Simulation summary

- GdPuMn$_2$As$_2$O$_2$ (space group P4mm, no. 99): r2SCAN quadrupole coupling size (Mn) 16.5 MHz, highest NQR line (Mn) 4.81 MHz, field gradient Vzz (O) -0.75 ×10²¹ V/m², field gradient's asymmetry (O) 0.28, quadrupole coupling size (O) 0.464 MHz, highest NQR line (O) 0.137 MHz
- Ni$_7$ZnSb$_2$As$_2$ (space group I4/mmm, no. 139): r2SCAN plasma frequency 3.86 eV, rms Fermi velocity 3.79 ×10⁵ m/s, resistivity times mean free path 14.9 ×10⁻¹⁶ Ω m², lowest plasma frequency 2.56 eV, highest plasma frequency 4.37 eV, resistivity times mean free path along best axis 11.8 ×10⁻¹⁶ Ω m²
- Tl$_2$CoNp$_3$O$_{12}$ (space group P$\bar{1}$, no. 2): r²SCAN+U nearest neighbours (Co–O) 1.83 Å, nearest neighbours (Np–O) 1.86 Å, nearest neighbours (Tl–O) 2.68 Å
- C$_{12}$H$_{16}$Cu$_3$N$_{16}$O$_2$ (space group C2/m, no. 12): r²SCAN+rVV10 shifted to the HSE06 gap refractive index at long wavelengths 1.79, electronic permittivity 3.22, refractive index at 589 nm 1.90, birefringence at long wavelengths 0.148, birefringence at 589 nm 0.211, onset of direct absorption at 1 per μm 2.54 eV
- NaMo$_3$O$_4$(PO$_4$)$_3$ (space group P$\bar{1}$, no. 2): r²SCAN+U mean Bader basin volume (Na) 8.8 Å³, mean Bader basin volume (Mo) 10.0 Å³, mean Bader basin volume (P) 2.7 Å³, mean Bader basin volume (O) 15.7 Å³
- LaAgSe$_2$ (space group P2$_1$2$_1$2$_1$, no. 19): r²SCAN+rVV10 energy above hull 70 meV/atom, cohesive energy 4.66 eV/atom, density 6.17 g/cm³
- FeSe2 (space group Pa-3): r²SCAN shifted to the HSE06 gap refractive index at long wavelengths 3.67, electronic permittivity 13.4, refractive index at 589 nm 4.25, onset of direct absorption at 1 per μm 1.67 eV, theoretical onset above band gap 0.08 eV, onset of direct absorption at 10 per μm 2.62 eV
- PuSnCl$_5$ (space group P2$_1$/m, no. 11): r²SCAN+rVV10 energy above hull 76 meV/atom, cohesive energy 3.84 eV/atom, density 4.69 g/cm³, formation energy with spin-orbit coupling -1.861 eV/atom
- Cl1 I3 U1 (space group No. 12): r²SCAN+rVV10 other spins edge below the valence band top 0.28 eV, other spins edge above the conduction band bottom 1.04 eV
- CH$_3$CsN$_2$O (space group P2$_1$2$_1$2$_1$, no. 19): r²SCAN+rVV10 formation energy -0.75 eV/atom
- 6-MnP4 (space group P-1): r2SCAN electron mass (at 5° from the normal to the bc plane) 1.5 m_e, electron mass (at 16° from [11−1]) 3.5 m_e, electron mass (at 27° from [111]) 5.1 m_e
- SrGa$_2$TiO$_6$ (space group C2/c, no. 15): r2SCAN field gradient Vzz (Sr) 8.22 ×10²¹ V/m², field gradient's asymmetry (Sr) 0.56, quadrupole coupling size (Sr) 60.6 MHz, highest NQR line (Sr) 9.84 MHz, field gradient Vzz (Ga) -1.13 ×10²¹ V/m², field gradient's asymmetry (Ga) 0.52
- Ba3TiTa4O15 (space group P4/mbm): r²SCAN shifted to the HSE06 gap onset of direct absorption at 1 per μm 3.92 eV, theoretical onset above band gap 0.34 eV, onset of direct absorption at 10 per μm 4.13 eV, direct absorption at 589 nm 0.00 per μm, efficiency of an ideal solar cell 0.5 μm thick by direct absorption 0.1 %
- HfTaFeCo (space group F$\bar{4}$3m, no. 216): r2SCAN states at Fermi level with spin-orbit coupling 0.50 per eV per atom, cohesive energy with spin-orbit coupling 5.89 eV/atom
- Ti6Co2Ir (space group Immm): r2SCAN interband ε2 (3 eV) 20, interband ε2 (5 eV) 9.5
- K3 Se8 U1 Y3 (space group No. 166): r²SCAN+rVV10 mean Bader basin volume (K) 21.8 Å³, mean Bader basin volume (Y) 15.3 Å³, mean Bader basin volume (U) 20.8 Å³, mean Bader basin volume (Se) 39.6 Å³
- Zr$_3$Al$_3$N (space group Fd$\bar{3}$m, no. 227): r2SCAN wavelength (dip in reflectance) 670 nm, reflectance (dip in reflectance) 45 %
- GaSn$_2$Bi (space group P4/mmm, no. 123): r²SCAN+rVV10 electrons per atom (filled shells, Sn 5p) 2.2, band centre from the Fermi level (filled shells, Sn 5p) -3.40 eV, electrons per atom (filled shells, Bi 6s) 1.8, band centre from the Fermi level (filled shells, Bi 6s) -10.75 eV, electrons per atom (filled shells, Bi 6p) 2.9, band centre from the Fermi level (filled shells, Bi 6p) -3.14 eV
- Mg$_5$Zr (space group C2/m, no. 12): r2SCAN field gradient Vzz (Zr) 1.50 ×10²¹ V/m², field gradient's asymmetry (Zr) 0.30, quadrupole coupling size (Zr) 6.39 MHz, highest NQR line (Zr) 1.88 MHz
- Y8CSe4S3 (space group R-3m): r2SCAN (remark: metallic, and in good metals electrons carry most of the heat) bulk over shear modulus 1.56, longitudinal sound speed 5.59 km/s, transverse sound speed 3.28 km/s, mean sound speed 3.64 km/s, Debye temperature 386 K, minimum lattice thermal conductivity 0.86 W/(m K)
- Sc4Ag3Ga2 (space group C2/m): r2SCAN electrons per atom (filled shells, Ga 4p) 2.9, band centre from the Fermi level (filled shells, Ga 4p) -2.29 eV
- Hg$_2$PaBr$_4$ (space group C2/m, no. 12): r²SCAN+rVV10 energy above hull 135 meV/atom, cohesive energy 3.11 eV/atom, density 6.44 g/cm³, formation energy with spin-orbit coupling -1.043 eV/atom
- RbPb$_2$MoF$_8$ (space group P2/m, no. 10): r²SCAN+U sizes of spin moments (with spin-orbit coupling, Mo) 1.77 μB
- LaHf$_2$Rh$_2$ (space group I4/mmm, no. 139): r2SCAN unscreened plasma energy of free electrons 3.62 eV, least unscreened plasma energy over polarisations 2.96 eV, lowest plasmon 12.80 eV, sunlight absorbed by an opaque piece 45 %, daylight through a 10 nm film 26 %, width of hyperbolic range 0.00 eV